First-principles data

| compound | space group | system | method | calculated smallest valence-to-conduction band gap at the same k-point [eV] | experiment |
|---|---|---|---|---|---|
| H₃LuO₃ | No. 173 | - | HSE06@PBE | 5.787 | - |
| chalcopyrite AgGaSe₂ | No. 122 | under biaxial strain of +4.5% in the (001) plane | HSE06@PBE | 1.165 | unstrained AgGaSe2 (chalcopyrite, I-42d): band gap = 1.82 eV |